Simulation summary

## L12 Pd3Sn (Pm-3m)
r²SCAN results
spin polarisation of the current, negative for the minority spin: 0.00 %
lowest plasma frequency of any direction: 2.21 eV
highest plasma frequency of any direction: 2.21 eV
resistivity times mean free path: 45.9 10⁻¹⁶ Ω m²
resistivity times mean free path, along the best axis: 45.9 10⁻¹⁶ Ω m²
resistivity times mean free path, along the worst axis: 45.9 10⁻¹⁶ Ω m²